Calculated properties

According to r2SCAN+rVV10, the band of the symmetric C-H stretch of CH2 bonded to C and O (one mode per cell) at the reacting site after the step O-H* + SiMe3(OEt) → O-SiMe2(OEt)* + CH4 on α-cristobalite SiO2(101) with 4.9 single silanols per nm² (1.6 nm² cell) (remark: such values missed their lab check in r2SCAN+rVV10; the product may have lower forms) has a harmonic frequency ω of 2995 cm-1, a 0→1 transition wavenumber (Morse oscillator estimate) of 2861 cm-1 and a harmonic vibrational frequency upon H-to-D isotopic substitution of 2174 cm-1.
At the r2SCAN+rVV10 level, initially bare ZrN(100), after adsorbing 28.6 H per nm² (0.84 nm² cell) (remark: a rebuilt layer, which a real surface needn't reach; from a provisional projection) shows an average ICOHP of uncleaved nitrogen–zirconium back bonds before the surface is modified (raised surface N with 2 added H attached) of -3.57 eV and a mean ICOHP of unbroken N–Zr backbonds after surface modification (lifted surface N bound to 2 added H) of -3.82 eV.